Calculated properties

We ran r2SCAN on the (10-10) surface of Ta2ZrN3 (P-62m) (13.7 Å film) and found that its γ_surf is 3.02 J/m2.
When a (110)-oriented surface of orthorhombic PdNiGeSi (Pmm2) (4.7 Å thin film) is calculated with PBE, the γ_surf is 0.67 J/m2.
When a (101)-oriented surface of tetragonal TlInTe2 (I4/mcm) (10.9 Å thin film) is calculated with r2SCAN, the γ_surf is 0.36 J/m2.
We ran PBE on a (11-20)-oriented surface of hexagonal TaAs (P-6m2) (6.8 Å thin film) (remark: doubtful: it includes the strain energy of another functional's geometry) and found that its γ_surf is 1.94 J/m2.
When a (010)-oriented surface of monoclinic ordered NiGe0.5Si0.5 (P2_1/m) (5.0 Å thin film) is calculated with MACE-MPA-0 (machine-learned potential), the γ_surf is 1.57 J/m2.
When a (010)-oriented surface of orthorhombic RuNiGe2 (Pmn2_1) (11.3 Å thin film) is calculated with PBEsol (remark: doubtful: it includes the strain energy of another functional's geometry), the γ_surf is 2.57 J/m2.
We ran PBE on a (111)-oriented surface of fcc Ag (12.0 Å thin film) and found that its γ_surf is 0.72 J/m2. Experiment gives Ag (Fm-3m) a mean surface energy of 1.14 J/m².
We ran optB88-vdW on the (101) surface of WPt (P4/mmm) (11.4 Å film) and found that its γ_surf is 2.50 J/m2.
We ran CHGNet 0.3.0 (machine-learned potential) on a (010)-oriented surface of orthorhombic CoNiGe2 (Pmn2_1) (15.8 Å thin film) and found that its γ_surf is 1.30 J/m2.
When the (11-20) surface of AuAg (R-3m) (5.8 Å film) is calculated with PET-OMAD-S (machine-learned potential), the γ_surf is 1.22 J/m2.
When the (11-20) surface of Cu4Al3 (R-3m) (4.0 Å film) is calculated with PET-OMat-S (machine-learned potential), the γ_surf is 1.27 J/m2.
We ran MACE-MPA-0 (machine-learned potential) on a (11-20)-oriented surface of trigonal ordered Ga0.5Al0.5BN2 (P3m1) (5.7 Å thin film) and found that its γ_surf is -0.04 J/m2.